Task: estimate the r²SCAN result for K at an Mo site in a-MoN (sample mean, one value per site) (remark: not checked against measurements; a learned potential made the glass; only 1 site gave a value; sites were chosen for an easy hop of the host's atom).
Answer: energy gained on bringing a Mo vacancy from far away to a neighbouring site 1.85 eV

Q: What does r²SCAN give for Pt at an Mo site in a-MoN (sample mean, one value per site) (remark: not checked against measurements; a learned potential made the glass; only 1 site gave a value; sites were chosen for an easy hop of the host's atom)?
A: The energy gained on bringing a Mo vacancy from far away to a neighbouring site is 0.95 eV and the activation energy offset from molybdenum self-diffusion by vacancy hopping (migration energy difference minus vacancy binding energy) is -1.75 eV.